With r2SCAN+rVV10, we obtain for the etch step (*O)3SiH + HF(g) + NH3(g) → (*O)2SiHF + *OH + NH3(g) (HF breaking the Si-O back bond, with NH3 as the proton's relay) on α-cristobalite SiO2(101) with 4.9 Si-H per nm² (1.63 nm² cell) an interatomic distance between the newly bonded Si and F atoms in the product of 1.59 Å and an interatomic distance between the newly bonded O and H atoms in the product of 0.96 Å.